Computed values

Mg3CdTe4 in P-43m, Ta on Cd's site, an ordered alloy / HSE06 / distance from the Ta atom to its nearest neighbour, Te (charge +3): 2.62 Å / displacement of the Ta atom from the lattice site (charge +3): 0.03 Å / distance from the Ta atom to its nearest neighbour, Te (charge +1): 2.75 Å / displacement of the Ta atom from the lattice site (charge +1): 0.01 Å / distance from the Ta atom to its nearest neighbour, Te (charge 0): 2.78 Å / displacement of the Ta atom from the lattice site (charge 0): 0.09 Å